When B₄NbTi in Immm, No. 71 is calculated with DFT-r2SCAN, the elastic constant (C11) is 650 GPa, the elastic constant (C12) is 90.5 GPa, the elastic constant (C13) is 146 GPa, the elastic constant (C22) is 650 GPa, the elastic constant (C23) is 148 GPa and the elastic constant (C33) is 465 GPa. When CoRhScZr in F4̄3m, No. 216 is calculated with DFT-r2SCAN, the elastic constant (C11) is 236 GPa, the elastic constant (C12) is 93.5 GPa and the elastic constant (C44) is 63.7 GPa. When MgPdZn₃ in P2₁/m, No. 11 is calculated with DFT-r2SCAN, the elastic constant (C46) is -11.4 GPa. When HfTi in Cmcm, No. 63 is calculated with DFT-r2SCAN, the elastic constant (C44) is 56.0 GPa, the elastic constant (C55) is 69.4 GPa and the elastic constant (C66) is 49.8 GPa. We ran r2SCAN+rVV10 on C11H9F2NO3 in P21 and found that its elastic constant (C44) is 9.7 GPa, its elastic constant (C55) is 6.2 GPa, its elastic constant (C66) is 6.3 GPa, its elastic constant (C15) is -4.4 GPa, its elastic constant (C25) is 0.8 GPa and its elastic constant (C35) is -2.3 GPa. When SrMg2PtAu in I4mm is calculated with DFT-r2SCAN, the elastic constant (C11) is 89.0 GPa, the elastic constant (C12) is 44.9 GPa, the elastic constant (C13) is 54.5 GPa, the elastic constant (C33) is 107 GPa, the elastic constant (C44) is 23.2 GPa and the elastic constant (C66) is 30.8 GPa. We ran DFT-r2SCAN on pseudowollastonite-type BaGeO3 in C2/c and found that its elastic constant (C44) is 39.2 GPa, its elastic constant (C55) is 40.6 GPa, its elastic constant (C66) is 26.7 GPa, its elastic constant (C15) is 1.0 GPa, its elastic constant (C25) is -2.5 GPa and its elastic constant (C35) is 3.1 GPa. We ran DFT-r2SCAN on Cu₆NbS₈Ti in P4̄m2, No. 115 and found that its elastic constant (C11) is 70.9 GPa, its elastic constant (C12) is 36.3 GPa, its elastic constant (C13) is 15.8 GPa, its elastic constant (C33) is 93.3 GPa, its elastic constant (C44) is 18.4 GPa and its elastic constant (C66) is 38.0 GPa.